First-principles data

Si(110), with one H on each top Si atom, surface Si atom (bonded to 3 Si, and to Mo of the adsorbate; level with the adsorbate-free surface's top heavy atom) beside the adsorbed product of the step Si-H* + MoO2Cl2 → Si-MoO2Cl* + HCl, coverage 0.80 per nm²; r2SCAN ΔSCF on r2SCAN+rVV10 geometries (remark: its lab check passed, but had no case like this; the product may have lower forms); core-level Si 2p3/2 binding energy (from the vacuum level of the adsorbate-free surface, calibrated to one measured line) 103.96 eV; core-level Si 2p3/2 binding-energy shift (relative to the substrate's own line) 0.08 eV; initial-state part of the Si 2p3/2 shift (relative to the substrate's own line) -0.02 eV; final-state (screening) part of the Si 2p3/2 shift (relative to the substrate's own line) 0.10 eV
dried a-SiO2 with strained, exposed Si atoms and 1.4 free OH groups per nm², surface Si atom (bonded to 3 O, and to O of the adsorbate; 1.2 Å below the adsorbate-free surface's top heavy atom) beside reacted Hf(OMe)4 (split into C3H9HfO3 (on O and Si) and CH3O (on Si)), 0.69 nm⁻² coverage; PBEsol ΔSCF on r2SCAN+rVV10 geometries (remark: its lab check passed, but had no case like this; one small patch, and a learned potential made the glass; the surface is metastable, as it has a lower form; other products may be lower); core-level Si 2p3/2 binding energy (from the vacuum level of the adsorbate-free surface, calibrated to one measured line) 107.65 eV; core-level Si 2p3/2 binding-energy shift (relative to the substrate's own line) -0.92 eV
pristine (010) facet of Pnma NiSi (smallest lattice constant b), surface Si atom (bonded to 4 Ni and Si, and to C of the adsorbate; 0.2 Å above the adsorbate-free surface's top heavy atom) beside reacted CH2F2 (split into CH2F (on Si) and F (on Si)), 0.89 nm⁻² coverage; PBEsol ΔSCF on r2SCAN+rVV10 geometries (remark: its lab check passed, but had no case like this; the thin slab distorts; the surface is metastable, as it has a lower form; other products may be lower); core-level Si 2p3/2 binding energy (from the Fermi level, calibrated to one measured line) 99.37 eV; core-level Si 2p3/2 binding-energy shift (relative to the substrate's own line) -0.40 eV